Simulation summary

Al2 Ge1 [#140], on the lattice of Hf2Ge / GGA-PBEsol / electronic density of states near the Fermi level (within about 0.2 eV): 0.421 states/eV per atom / ħω_p (directional average): 9.568 eV / Drude ħω_p (ab-plane component): 8.840 eV / ω<sub>p</sub> ∥ c: 10.88 eV / ⟨ρλ⟩ (orientational average): 7.165 10⁻¹⁶ Ω m² / bulk resistivity × MFP, basal plane: 7.971 10⁻¹⁶ Ω m²
Nb1 W3 [#221] / GGA-PBEsol / electronic density of states near the Fermi level (within about 0.2 eV): 1.422 states/eV per atom / ⟨v<sub>F</sub>⟩: 3.515 10⁵ m/s / ħω_p (directional average): 7.740 eV / ⟨ρλ⟩ (orientational average): 4.595 10⁻¹⁶ Ω m²